Computed values

With r2SCAN+rVV10//rev-vdW-DF2, we obtain for CO₂ on O-precovered Rh(211) (15.0 O/nm²) (1.07 nm² cell) (remark: the same calculation in rev-vdW-DF2 missed its lab check on clean surfaces; the surface itself rearranges; the search may have missed a lower arrangement of the layer; the slab's lower magnetic state isn't used; it binds differently on the clean surface) a change in adsorption energy from the clean surface (positive if weaker) of 0.74 eV.
With vdW-DF2, we obtain for SiBr₄ on H-precovered Ru(0001) at one monolayer, H in fcc hollows (coverage 0.99 per nm², intact) (remark: not checked against measurements) an adsorption energy (negative if bound) of -0.44 eV.
With HSE06 ΔSCF on r2SCAN+rVV10 geometries, we obtain for a C atom (in C10H24N3W; bonded to 3 H and C; one of 6 alike) of the adsorbed product of the step O-H* + W(NtBu)2(NMe2)2 → O-W(NtBu)2(NMe2)* + HNMe2 on (101) surface of α-cristobalite SiO₂ with a single-silanol density of 4.9 nm⁻² (coverage 0.61 per nm²) (remark: its lab check passed, but had no case like this; the product may have lower forms) a core-level C 1s binding energy (from the vacuum level of the adsorbate-free surface, calibrated to one measured line) of 289.89 eV.
Calculations on the reaction MoH(NH2)Cp2* → Mo(NH2)Cp2* + H* on Mo/N-terminated β-Mo2N(001) with harmonic transition-state theory on r2SCAN+rVV10//rev-vdW-DF2 (remark: the same calculation in rev-vdW-DF2 missed its lab check on barriers) yield a log10 of the forward rate constant in s⁻¹ (200 °C) of 8.7, a log10 of the forward rate constant in s⁻¹ (300 °C) of 9.5, a log10 of the forward rate constant in s⁻¹ (400 °C) of 10.0 and a log10 of the backward rate constant in s⁻¹ (300 °C, per site at unit coverages) of 10.2.
Calculations on H abstraction from adsorbed BH₂OC(CH₃)(CHC(CH₃)(O)), giving BHOC(CH₃)(CHC(CH₃)(O))* + H*, on Ir(111) with rev-vdW-DF2 (remark: this method missed its lab check; the barrier may be far too high, as the path may not begin at the reactant's lowest pose; an earlier saddle may be higher) yield an activation barrier from the adsorbed reactant of 0.33 eV and an energy of the transition state relative to the gas-phase reactant of -1.74 eV.
With r2SCAN meta-GGA, we obtain for an O atom (bonded to 1 In and 3 Zn; 2.87 Å from the defect) at an O vacancy (charge +2; the missing O was bonded to 2 In, 1 Ga and 1 Zn; nearest metals In at 1.9 Å, Zn at 2.0 Å, Ga at 2.4 Å, In at 2.6 Å and Zn at 3.2 Å) in amorphous 1:1:4 indium-gallium-zinc oxide (remark: not checked against measurements; a learned potential made the glass; without the cell's charged background, about 0.2 eV higher per unit of positive charge; with the core hole its sign may differ) an initial-state O 1s binding-energy shift (relative to its element's mean in the defect-free film) of 0.26 eV and an initial-state O 1s binding-energy shift (relative to the same atom without the defect) of 0.48 eV.
Calculations on AlH₂Cl* on γ-TiAl(110) with Al termination with detailed balance with unit sticking on r2SCAN+rVV10//rev-vdW-DF2 (remark: the same calculation in rev-vdW-DF2 missed its lab check on binding energies; a bond is so stretched that an adsorbate may be little more than its pieces; the slab's lower magnetic state isn't used) yield a log10 of the desorption rate constant in s⁻¹ (200 °C) of -7.4, a log10 of the desorption rate constant in s⁻¹ (300 °C) of -3.2 and a log10 of the desorption rate constant in s⁻¹ (400 °C) of -0.3.
With transition-state theory on RPBE//r2SCAN+rVV10, we obtain for the reaction O-H* + O-Mg(C5H5)* → (O)2Mg* + CpH (later ligand exchange; following O-H* + MgCp2 → O-Mg(C5H5)* + CpH; the grafted Mg is bonded to one O and one OH of the surface) on a-InGaZnO₄ with 6.9 OH/nm² (1.16 nm² cell) (remark: r2SCAN+rVV10 missed its lab check on barriers; may be largely strain; one patch of a glass that a learned potential made; the products lie above the transition state) a log10 of the rate constant of crossing the barrier in s⁻¹ (100 °C) of 5.8, a log10 of the rate constant of crossing the barrier in s⁻¹ (200 °C) of 7.2, a log10 of the rate constant of crossing the barrier in s⁻¹ (300 °C) of 8.1 and a log10 of the rate constant of crossing the barrier in s⁻¹ (400 °C) of 8.8.
Calculations on the gas-phase reaction As(CF3)Cl2 → AsCl2 + CF3 with a collision-limit estimate on r2SCAN-D4//PBE0-D3(BJ) (remark: not checked against measurements) yield a log10 of an upper bound on the high-pressure rate constant in s⁻¹ (200 °C) of -4.8, a log10 of an upper bound on the high-pressure rate constant in s⁻¹ (300 °C) of -0.6 and a log10 of an upper bound on the high-pressure rate constant in s⁻¹ (400 °C) of 2.3.
With detailed balance with unit sticking on r2SCAN+rVV10//rev-vdW-DF2, we obtain for AlCl₃ on Al-terminated Al₃Ti(110) (remark: the same calculation in rev-vdW-DF2 missed its lab check on binding energies) a log10 of the desorption rate constant in s⁻¹ (200 °C) of -5.7, a log10 of the desorption rate constant in s⁻¹ (300 °C) of -1.9 and a log10 of the desorption rate constant in s⁻¹ (400 °C) of 0.8.
With r2SCAN meta-GGA, we obtain for a Zn atom (bonded to 4 O and 1 H; to 4 O without the defect; 1.71 Å from the defect) at interstitial H (charge -1; as H on metal; nearest metals Zn at 1.6 Å, Zn at 1.7 Å, In at 2.7 Å, In at 3.4 Å and Ga at 3.6 Å) in amorphous 5:1:6 indium-gallium-zinc oxide (remark: such values missed their lab check; a learned potential made the glass; usually not the lowest form at this charge; includes a lasting rearrangement of the glass) a quadrupole coupling C_Q of ⁶⁷Zn of 15.3 MHz and a field-gradient asymmetry η of 0.59.
With rev-vdW-DF2, we obtain for Si₂* cracking to 2 atomic Si* on a NiAl(110) slab with an Al/Ni mixed termination (remark: not checked against measurements) a reaction energy (each species adsorbed separately) of 0.25 eV.